{"formula": "monoclinic HfO2", "sg": "#14", "case": "As_i", "xc": "DD-RSH-CAM", "remark": "a lower state may be missing; an unsure finite-size correction; this method missed its lab check", "transition level above valence band (+5/+3) [eV]": 1.88, "transition level below conduction band (+5/+3) [eV]": 4.90}